formula & space group & case & theory & remark & result \\
\hline
triclinic Sc$_{5}$GeTe$_{5}$ & P$\bar{1}$ & substitutional I on the Te site (I$_{Te}$) (site 3 of 3), 1 out of 15 & DFT-PBEsol & - & density of states within about 0.4 eV of the Fermi level 0.341 states/eV per atom \\
tetragonal Ti$_{5}$InGa$_{2}$ & I4/mcm & neutral Ti antisite on the Ga site (Ti$_{Ga}$), calculated in a cell of 32 atoms & DFT-PBEsol & - & density of states within about 0.4 eV of the Fermi level 1.202 states/eV per atom \\
Ti$_{2}$AlC MAX phase & P6$_{3}$/mmc & substitutional W on the Ti site (W$_{Ti}$), 1 out of 16 & MS-B86bl & - & density of states within about 0.4 eV of the Fermi level 0.380 states/eV per atom \\
Mn2CoGa & F-43m & Mg substituting for Ga, 1 in 8 & DFT-r2SCAN & doubtful: the run may have ended in a false, metastable or unconverged electronic or spin state & density of states within about 0.4 eV of the Fermi level 0.534 states/eV per atom; spin polarisation near the Fermi level -11.48 %; net spin moment of the cell 63.09 μB; largest spin moment on one atom 3.665 μB \\
triclinic Hf$_{5}$N$_{2}$ & P$\bar{1}$ & substitutional Ti on the Hf site (Ti$_{Hf}$) (site 3 of 3), 1 out of 20 & DFT-HSE06 & - & density of states within about 0.4 eV of the Fermi level 0.398 states/eV per atom \\
monoclinic Y$_{2}$AlCoIr$_{2}$ & C2/m & - & DFT-r2SCAN & - & density of states within about 0.4 eV of the Fermi level 0.790 states/eV per atom; energy of mixing from Y2AlCo3 and Y2AlIr3 in the R-3m structure -29.08 meV/atom \\
monoclinic Pt$_{7}$PdGe$_{2}$Si$_{6}$ & Pm & neutral vacant Pt site (Va$_{Pt}$) (site 3 of 7), calculated in a cell of 32 atoms & SOGGA & - & density of states within about 0.4 eV of the Fermi level 0.255 states/eV per atom \\
La2Pt3IrSn4 & C222 & - & vdW-DF-cx & - & density of states within about 0.4 eV of the Fermi level 0.605 states/eV per atom \\